With r²SCAN, we obtain for an O atom (bonded to 2 In and 1 Ga; 2.46 Å from the defect) at interstitial H (charge +1; as a hydroxyl; nearest metals Ga at 2.3 Å, Ga at 2.4 Å, Ga at 2.5 Å, In at 3.1 Å and In at 3.2 Å) in amorphous indium gallium oxide with an atomic In:Ga ratio of 1:5 (remark: not checked against measurements; a learned potential made the glass; without the cell's charged background, about 0.2 eV higher per unit of positive charge; with the core hole its sign may differ) an initial-state O 1s binding-energy shift (relative to its element's mean in the defect-free film) of -0.52 eV and an initial-state O 1s binding-energy shift (relative to the same atom without the defect) of 0.13 eV.
With r²SCAN, we obtain for an O atom (bonded to 1 Ga and 3 Zn; 2.72 Å from the defect) at an O vacancy holding one H (charge -1; as H on metal; the missing O was bonded to 2 In and 2 Zn; nearest metals In at 2.1 Å, Zn at 2.2 Å, Zn at 2.3 Å, In at 2.4 Å and In at 2.8 Å) in amorphous In-Ga-Zn-O (In:Ga:Zn = 4:2:3) (remark: not checked against measurements; a learned potential made the glass; it may ionize in a larger cell; metals trap two of the electrons, and in HSE06 such forms are almost never as stable as charge +1; without the cell's charged background, about 0.2 eV higher per unit of positive charge; with the core hole its sign may differ) an initial-state O 1s binding-energy shift (relative to its element's mean in the defect-free film) of 0.27 eV and an initial-state O 1s binding-energy shift (relative to the same atom without the defect) of 0.14 eV.
Calculations on an O atom (bonded to 1 Ga and 2 Zn; 3.12 Å from the defect) at an O vacancy (charge 0; the missing O was bonded to 2 Ga and 2 Zn; nearest metals Zn at 1.7 Å, Ga at 1.8 Å, Ga at 1.8 Å, Zn at 2.6 Å and Zn at 3.1 Å) in amorphous gallium zinc oxide with an atomic Ga:Zn ratio of 1:1 with r²SCAN (remark: not checked against measurements; a learned potential made the glass; with the core hole its sign may differ) yield an initial-state O 1s binding-energy shift (relative to its element's mean in the defect-free film) of -0.62 eV and an initial-state O 1s binding-energy shift (relative to the same atom without the defect) of -0.26 eV.
With r²SCAN, we obtain for an O atom (neighbours Ga at 1.83 Å (which has 4 O), In at 2.18 Å (6 O), In at 2.21 Å (6 O); 3.71 Å from the defect) at an O vacancy holding one H (charge -1; as H on metal; the missing O was bonded to 1 In and 2 Ga; nearest metals Ga at 1.5 Å, Zn at 1.6 Å, Zn at 2.3 Å, Ga at 2.5 Å and Ga at 3.0 Å) in amorphous InGaZnO4 (a-InGaZnO4) (remark: not checked against measurements; a learned potential made the glass; metals trap two of the electrons, and in HSE06 such forms are almost never as stable as charge +1; without the cell's charged background, about 0.2 eV higher per unit of positive charge; with the core hole its sign may differ) an initial-state O 1s binding-energy shift (relative to its element's mean in the defect-free film) of -0.02 eV and an initial-state O 1s binding-energy shift (relative to the same atom without the defect) of 0.56 eV.
With r²SCAN, we obtain for an O atom (bonded to 1 In and 3 Zn; 3.62 Å from the defect) at an O vacancy (charge 0; the missing O was bonded to 1 In, 1 Ga and 2 Zn; nearest metals Zn at 1.6 Å, In at 1.9 Å, Zn at 2.3 Å, Ga at 2.5 Å and Zn at 3.2 Å) in amorphous In-Ga-Zn oxide (In:Ga:Zn = 1:1:2) (remark: not checked against measurements; a learned potential made the glass; it may ionize in a larger cell; includes a lasting rearrangement of the glass; with the core hole its sign may differ) an initial-state O 1s binding-energy shift (relative to its element's mean in the defect-free film) of -0.33 eV and an initial-state O 1s binding-energy shift (relative to the same atom without the defect) of -0.18 eV.
Calculations on an O atom (bonded to 1 In, 1 Ga and 2 Zn; 3.36 Å from the defect) at interstitial H (charge -1; as a hydroxyl; nearest metals In at 2.6 Å, In at 2.6 Å, In at 2.8 Å, Zn at 3.1 Å and In at 3.2 Å) in amorphous In-Ga-Zn-O (In:Ga:Zn = 2:2:1) with r²SCAN (remark: not checked against measurements; a learned potential made the glass; metals trap two of the electrons, and in HSE06 such forms are almost never as stable as charge +1; includes a lasting rearrangement of the glass; without the cell's charged background, about 0.2 eV higher per unit of positive charge; with the core hole its sign may differ) yield an initial-state O 1s binding-energy shift (relative to its element's mean in the defect-free film) of -0.01 eV and an initial-state O 1s binding-energy shift (relative to the same atom without the defect) of -0.10 eV.
Calculations on an O atom (bonded to 1 In and 3 Zn; to 3 Zn without the defect; 3.99 Å from the defect) at an O vacancy (charge +2; the missing O was bonded to 1 In, 1 Ga and 2 Zn; nearest metals Ga at 2.0 Å, Zn at 2.1 Å, Zn at 2.6 Å, In at 2.7 Å and Zn at 3.2 Å) in amorphous In-Ga-Zn-O (In:Ga:Zn = 1:1:4) with r²SCAN (remark: not checked against measurements; a learned potential made the glass; includes a lasting rearrangement of the glass; without the cell's charged background, about 0.2 eV higher per unit of positive charge; with the core hole its sign may differ) yield an initial-state O 1s binding-energy shift (relative to its element's mean in the defect-free film) of -0.10 eV and an initial-state O 1s binding-energy shift (relative to the same atom without the defect) of 0.19 eV.
Calculations on an O atom (bonded to 1 In and 2 Ga; 3.36 Å from the defect) at interstitial H (charge -1; as a hydroxyl; nearest metals Ga at 2.5 Å, In at 2.5 Å, Ga at 2.6 Å, Ga at 3.0 Å and Ga at 3.0 Å) in amorphous In-Ga-Zn-O (In:Ga:Zn = 2:3:1) with r²SCAN (remark: not checked against measurements; a learned potential made the glass; it may ionize in a larger cell; metals trap two of the electrons, and in HSE06 such forms are almost never as stable as charge +1; without the cell's charged background, about 0.2 eV higher per unit of positive charge; with the core hole its sign may differ) yield an initial-state O 1s binding-energy shift (relative to its element's mean in the defect-free film) of -0.15 eV and an initial-state O 1s binding-energy shift (relative to the same atom without the defect) of -0.44 eV.
With r²SCAN, we obtain for an O atom (bonded to 4 Zn; 2.71 Å from the defect) at an O vacancy (charge 0; the missing O was bonded to 2 In and 1 Zn; nearest metals Zn at 1.6 Å, In at 1.9 Å, In at 2.3 Å, Zn at 2.7 Å and Zn at 3.1 Å) in amorphous indium zinc oxide with an atomic In:Zn ratio of 1:3 (remark: not checked against measurements; a learned potential made the glass; it may ionize in a larger cell; with the core hole its sign may differ) an initial-state O 1s binding-energy shift (relative to its element's mean in the defect-free film) of -0.17 eV and an initial-state O 1s binding-energy shift (relative to the same atom without the defect) of 0.24 eV.
Calculations on an O atom (bonded to 3 Ga; 2.71 Å from the defect) at interstitial H (charge -1; as a hydroxyl; nearest metals Zn at 2.5 Å, Zn at 2.6 Å, Zn at 2.7 Å, Ga at 2.8 Å and Ga at 2.8 Å) in amorphous In-Ga-Zn-O (In:Ga:Zn = 1:3:6) with r²SCAN (remark: not checked against measurements; a learned potential made the glass; metals trap two of the electrons, and in HSE06 such forms are almost never as stable as charge +1; without the cell's charged background, about 0.2 eV higher per unit of positive charge; with the core hole its sign may differ) yield an initial-state O 1s binding-energy shift (relative to its element's mean in the defect-free film) of 0.64 eV and an initial-state O 1s binding-energy shift (relative to the same atom without the defect) of -0.07 eV.
With r²SCAN, we obtain for an O atom (neighbours Ga at 1.82 Å (which has 4 O), Ga at 2.02 Å (4 O), In at 2.12 Å (5 O); 2.57 Å from the defect) at interstitial H (charge -1; as H on metal; nearest metals Ga at 1.6 Å, Ga at 2.4 Å, Ga at 2.7 Å, Ga at 2.8 Å and Zn at 3.4 Å) in amorphous In-Ga-Zn-O (In:Ga:Zn = 1:2:1) (remark: not checked against measurements; a learned potential made the glass; usually not the lowest form at this charge; without the cell's charged background, about 0.2 eV higher per unit of positive charge; with the core hole its sign may differ) an initial-state O 1s binding-energy shift (relative to its element's mean in the defect-free film) of -0.08 eV and an initial-state O 1s binding-energy shift (relative to the same atom without the defect) of -0.78 eV.
With r²SCAN, we obtain for an O atom (bonded to 1 Ga and 2 Zn; 3.82 Å from the defect) at an O vacancy (charge +2; the missing O was bonded to 3 In; nearest metals In at 2.2 Å, In at 2.5 Å, Ga at 2.7 Å, Zn at 2.7 Å and Zn at 2.8 Å) in amorphous In-Ga-Zn oxide (In:Ga:Zn = 2:1:1) (remark: not checked against measurements; a learned potential made the glass; includes a lasting rearrangement of the glass; without the cell's charged background, about 0.2 eV higher per unit of positive charge; with the core hole its sign may differ) an initial-state O 1s binding-energy shift (relative to its element's mean in the defect-free film) of -0.52 eV and an initial-state O 1s binding-energy shift (relative to the same atom without the defect) of 0.15 eV.
With r²SCAN, we obtain for an O atom (bonded to 3 In; 3.71 Å from the defect) at interstitial H (charge -1; as a hydroxyl; nearest metals In at 2.7 Å, In at 2.7 Å, In at 2.7 Å, In at 2.8 Å and In at 2.9 Å) in amorphous indium gallium oxide with an atomic In:Ga ratio of 3:1 (remark: not checked against measurements; a learned potential made the glass; it may ionize in a larger cell; metals trap two of the electrons, and in HSE06 such forms are almost never as stable as charge +1; without the cell's charged background, about 0.2 eV higher per unit of positive charge; with the core hole its sign may differ) an initial-state O 1s binding-energy shift (relative to its element's mean in the defect-free film) of -0.33 eV and an initial-state O 1s binding-energy shift (relative to the same atom without the defect) of -0.29 eV.
Calculations on an O atom (bonded to 2 In and 1 Ga; 3.73 Å from the defect) at an O vacancy (charge +2; the missing O was bonded to 3 In; nearest metals In at 2.1 Å, In at 2.2 Å, In at 2.6 Å, In at 2.7 Å and Zn at 3.6 Å) in amorphous In-Ga-Zn-O (In:Ga:Zn = 3:1:2) with r²SCAN (remark: not checked against measurements; a learned potential made the glass; without the cell's charged background, about 0.2 eV higher per unit of positive charge; with the core hole its sign may differ) yield an initial-state O 1s binding-energy shift (relative to its element's mean in the defect-free film) of 0.20 eV and an initial-state O 1s binding-energy shift (relative to the same atom without the defect) of 0.15 eV.
Calculations on an O atom (bonded to 3 Ga; 3.92 Å from the defect) at an O vacancy holding one H (charge -1; as H on metal; the missing O was bonded to 3 Ga; nearest metals Ga at 1.5 Å, Ga at 1.7 Å, Ga at 1.9 Å, Ga at 3.3 Å and Ga at 3.5 Å) in amorphous gallium zinc oxide with an atomic Ga:Zn ratio of 5:1 with r²SCAN (remark: not checked against measurements; a learned potential made the glass; metals trap two of the electrons, and in HSE06 such forms are almost never as stable as charge +1; without the cell's charged background, about 0.2 eV higher per unit of positive charge; with the core hole its sign may differ) yield an initial-state O 1s binding-energy shift (relative to its element's mean in the defect-free film) of 0.54 eV and an initial-state O 1s binding-energy shift (relative to the same atom without the defect) of -0.12 eV.
With r²SCAN, we obtain for an O atom (bonded to 1 In, 2 Ga and 1 Zn; to 1 In and 2 Ga without the defect; 2.87 Å from the defect) at interstitial H (charge +1; as a hydroxyl; nearest metals Ga at 2.3 Å, Ga at 2.5 Å, Zn at 2.7 Å, Ga at 3.3 Å and In at 3.3 Å) in amorphous In-Ga-Zn-O (In:Ga:Zn = 2:1:2) (remark: not checked against measurements; a learned potential made the glass; includes a lasting rearrangement of the glass; without the cell's charged background, about 0.2 eV higher per unit of positive charge; with the core hole its sign may differ) an initial-state O 1s binding-energy shift (relative to its element's mean in the defect-free film) of 0.06 eV and an initial-state O 1s binding-energy shift (relative to the same atom without the defect) of 0.45 eV.
Calculations on an O atom (bonded to 4 In; 3.58 Å from the defect) at interstitial H (charge -1; as a hydroxyl; nearest metals In at 2.6 Å, In at 2.7 Å, In at 2.8 Å, In at 2.9 Å and In at 3.0 Å) in amorphous In2O3 (a-In2O3) with r²SCAN (remark: not checked against measurements; a learned potential made the glass; metals trap two of the electrons, and in HSE06 such forms are almost never as stable as charge +1; includes a lasting rearrangement of the glass; without the cell's charged background, about 0.2 eV higher per unit of positive charge; with the core hole its sign may differ) yield an initial-state O 1s binding-energy shift (relative to its element's mean in the defect-free film) of 0.50 eV and an initial-state O 1s binding-energy shift (relative to the same atom without the defect) of 0.14 eV.
Calculations on an O atom (bonded to 2 In and 2 Ga; to 1 In and 2 Ga without the defect; 2.60 Å from the defect) at interstitial H (charge +1; as a hydroxyl; nearest metals In at 2.6 Å, Ga at 2.8 Å, In at 2.8 Å, Ga at 3.0 Å and Ga at 3.0 Å) in amorphous indium gallium oxide with an atomic In:Ga ratio of 1:1 with r²SCAN (remark: not checked against measurements; a learned potential made the glass; without the cell's charged background, about 0.2 eV higher per unit of positive charge; with the core hole its sign may differ) yield an initial-state O 1s binding-energy shift (relative to its element's mean in the defect-free film) of 0.57 eV and an initial-state O 1s binding-energy shift (relative to the same atom without the defect) of 0.08 eV.
With r²SCAN, we obtain for an O atom (bonded to 2 In and 1 Ga; 2.79 Å from the defect) at an O vacancy holding two H (charge +2; as one H on metal and a hydroxyl; the missing O was bonded to 3 In and 1 Ga; nearest metals In at 2.2 Å, In at 2.2 Å, In at 2.3 Å, Ga at 2.4 Å and In at 3.1 Å) in amorphous In-Ga-Zn-O (In:Ga:Zn = 4:1:1) (remark: not checked against measurements; a learned potential made the glass; without the cell's charged background, about 0.2 eV higher per unit of positive charge; with the core hole its sign may differ) an initial-state O 1s binding-energy shift (relative to its element's mean in the defect-free film) of 0.64 eV and an initial-state O 1s binding-energy shift (relative to the same atom without the defect) of 0.47 eV.
Calculations on an O atom (bonded to 3 In and 1 Zn; 3.07 Å from the defect) at interstitial H (charge -1; as H on metal; nearest metals In at 1.9 Å, In at 1.9 Å, In at 3.1 Å, Zn at 3.1 Å and Zn at 3.2 Å) in amorphous In-Zn oxide (In:Zn = 1:2) with r²SCAN (remark: not checked against measurements; a learned potential made the glass; usually not the lowest form at this charge; without the cell's charged background, about 0.2 eV higher per unit of positive charge; with the core hole its sign may differ) yield an initial-state O 1s binding-energy shift (relative to its element's mean in the defect-free film) of 0.06 eV and an initial-state O 1s binding-energy shift (relative to the same atom without the defect) of -0.13 eV.
Calculations on an O atom (neighbours Ga at 1.85 Å (which has 4 O), Zn at 1.90 Å (4 O), Zn at 1.92 Å (4 O), In at 2.63 Å (4 O); 3.37 Å from the defect) at an O vacancy holding one H (charge -1; as H on metal; the missing O was bonded to 2 In and 1 Ga; nearest metals In at 1.4 Å, In at 1.8 Å, Ga at 2.3 Å, Zn at 3.4 Å and Zn at 3.4 Å) in amorphous In-Ga-Zn oxide (In:Ga:Zn = 1:3:2) with r²SCAN (remark: not checked against measurements; a learned potential made the glass; metals trap two of the electrons, and in HSE06 such forms are almost never as stable as charge +1; without the cell's charged background, about 0.2 eV higher per unit of positive charge; with the core hole its sign may differ) yield an initial-state O 1s binding-energy shift (relative to its element's mean in the defect-free film) of 0.01 eV and an initial-state O 1s binding-energy shift (relative to the same atom without the defect) of -0.46 eV.
With r²SCAN, we obtain for an O atom (bonded to 1 In and 3 Ga; 3.05 Å from the defect) at an O vacancy (charge 0; the missing O was bonded to 1 In and 2 Ga; nearest metals Ga at 1.3 Å, Ga at 1.7 Å, In at 2.5 Å, Ga at 3.1 Å and Ga at 3.4 Å) in amorphous In-Ga-Zn-O (In:Ga:Zn = 1:4:1) (remark: not checked against measurements; a learned potential made the glass; with the core hole its sign may differ) an initial-state O 1s binding-energy shift (relative to its element's mean in the defect-free film) of 0.13 eV and an initial-state O 1s binding-energy shift (relative to the same atom without the defect) of -0.01 eV.
Calculations on an O atom (bonded to 3 In; 2.86 Å from the defect) at an O vacancy holding one H (charge -1; as H on metal; the missing O was bonded to 3 In; nearest metals In at 2.1 Å, In at 2.2 Å, In at 2.4 Å, Ga at 2.9 Å and In at 3.5 Å) in amorphous In-Ga-Zn-O (In:Ga:Zn = 10:1:1) with r²SCAN (remark: not checked against measurements; a learned potential made the glass; it may ionize in a larger cell; metals trap two of the electrons, and in HSE06 such forms are almost never as stable as charge +1; includes a lasting rearrangement of the glass; without the cell's charged background, about 0.2 eV higher per unit of positive charge; with the core hole its sign may differ) yield an initial-state O 1s binding-energy shift (relative to its element's mean in the defect-free film) of -0.45 eV and an initial-state O 1s binding-energy shift (relative to the same atom without the defect) of 0.40 eV.